r2SCAN predicts that Mg4Pt2InAl [P-6m2] has a mean interband ε″ (800–2500 nm) of 18. r2SCAN predicts that orthorhombic Sc3Ir2Ga9 [Immm] has a mean interband ε″ (800–2500 nm) of 29. r2SCAN predicts that LaNiIn [C2/m] has a mean interband ε″ (800–2500 nm) of 31. r2SCAN gives tetragonal Mn2MoAl [P4/mmm] a mean interband ε″ (800–2500 nm) of 25.